{"formula": "VRb2F4", "sg": "I4/mmm, #139", "case": "+1% biaxial strain in (001), no Poisson relaxation", "xc": "EV93", "largest spin moment on one atom [μB]": 2.696}
{"formula": "double perovskite HoBa2SbO6", "xc": "PBE0-1/3", "remark": "not the ground state; doubtful: the run may have ended in a false, metastable or unconverged electronic or spin state", "largest spin moment on one atom [μB]": 3.941}